Crystal	Space group	Theory	Result
trigonal GST-225	-	r²SCAN+D4	width of the hyperbolic range of photon energy 0.00 eV; chroma C* 1; lightness L* 87; redness a* -1; yellowness b* -1; share of sunlight that a flat surface absorbs 35 %
Sn6SiO8	No. 216	r2SCAN meta-GGA	magnetic moment 0.00 μB per atom